Computed values

GGA-PBEsol gives ScAl2In3N6 (Cm) an average distance between Sc and its 4 nearest neighbours of 2.123 Å and an average distance between Al and its 4 nearest neighbours of 1.937 Å.